RPA+ on r2SCAN's orbitals gives Auᵢ diffusion in aluminum arsenide (zinc-blende, q=+1) a 3D migration barrier of 0.22 eV.
r2SCAN+rVV10 on a learned potential's paths gives Teᵢ diffusion in BiSbTe₃ [P2/m, no. 10] (path: the easiest) a diffusion energy barrier of 0.21 eV.
r2SCAN on a learned potential's paths predicts that Lu vacancy (Vac_Lu) diffusion in Lu₆Ge₄O₁₇ [P2/c, no. 13] (ion charge: 3, path: the easiest) has a diffusion energy barrier of 1.75 eV.
HSE06 predicts that Taᵢ diffusion in hafnium oxide [Pca2₁, no. 29] (polar orthorhombic, q=+5) has a migration energy along [0 0 1] of 2.66 eV.
HSE06 on a learned potential's paths predicts that Agᵢ diffusion in silver magnesium aluminum selenide (AgMg₂AlSe₄) [I-42m, no. 121] (ion charge: 1, path: the easiest) has a diffusion energy barrier of 0.14 eV.
RPA+ on r2SCAN's orbitals gives Niᵢ diffusion in disilicon dinitride oxide (orthorhombic, q=+1, unpaired electrons: 1) (remark: this method missed its lab check) a migration energy along the [0 0 1] direction of 0.15 eV.
r2SCAN on a learned potential's paths predicts that Ba vacancy (Vac_Ba) diffusion in barium aluminum oxide (Ba₂Al₆O₁₁) [Pnnm, no. 58] (ion charge: 2, path: the easiest) has a diffusion energy barrier of 2.36 eV.
r2SCAN gives Hᵢ diffusion in boron nitride (hexagonal, q=-1) (remark: this method missed its lab check) an E_mig (within the (0 0 1) plane) of 0.35 eV.
r2SCAN predicts that Sb migration by the interstitial mechanism in Ge (diamond-cubic, charge +1) has a 3D migration barrier of 0.80 eV.
r2SCAN predicts that Kᵢ diffusion in alumina (corundum, q=+1) (remark: this method missed its lab check) has an E_mig (within the (0 0 1) plane) of 2.80 eV.
r2SCAN gives Crᵢ diffusion in ordered Hf₀.₅Zr₀.₅O₂ [Pc, no. 7] (ordered ferroelectric, q=+3, unpaired electrons: 3) a migration energy along [1 0 0] of 3.29 eV, an upper limit of the migration energy within the (0 1 0) plane of 3.85 eV and an upper-bound estimate of the three-dimensional migration energy barrier of 4.00 eV.
HSE06 gives Niᵢ diffusion in ordered Si₀.₅Ge₀.₅ (ordered zinc-blende, q=0) a 3D migration barrier of 0.39 eV.
RPA+ on HSE06's orbitals predicts that Inᵢ diffusion in cadmium telluride (zinc-blende, q=+3) (remark: In r2SCAN a form with the displaced host atom further from the guest, or the host further rearranged, lies up to 0.6 eV below the lowest compact form; this method missed its lab check) has a 3D migration barrier of 0.97 eV.
r2SCAN predicts that Vac_Si-mediated Sb_Si diffusion in silicon [Fd-3m, no. 227] (diamond-cubic, q=-1) has a 3D migration barrier of 1.21 eV.
CCSD(T) embedded in RPA+ gives O vacancy (Vac_O) diffusion in yttrium oxyfluoride (rhombohedral, q=+2) (remark: not checked against measurements) a 1NN hop barrier (d = 2.78 Å) of 0.92 eV.
RPA+ on r2SCAN's orbitals predicts that Wᵢ diffusion in yttrium fluoride (orthorhombic, q=+2, unpaired electrons: 2) (remark: this method missed its lab check) has a migration energy along the [0 1 0] direction of 1.89 eV.